We ran r2SCAN+rVV10 on r2SCAN geometries on an extra K atom in amorphous HfAl2O5 (charge +1, Fermi level at mid-gap, mean over cells' lowest sites) (remark: not checked against measurements; a learned potential made the glass; the glass settled further in some cells) and found that its solution energy relative to bulk K is -1.58 eV and its solution energy relative to an isolated K atom is -2.50 eV.

When Pd on N's site in V2N (space group P-31m) (the lowest of the inequivalent sites, rich limits set by the pure elements or spontaneous vacancies, ignoring other compounds) is calculated with PBEsol on r2SCAN geometries (remark: not checked against measurements), the defect formation energy of dissolved Pd, V-rich chemical potentials, bulk Pd reference is 3.83 eV and the defect formation energy of dissolved Pd, N-rich chemical potentials, bulk Pd reference is 7.20 eV.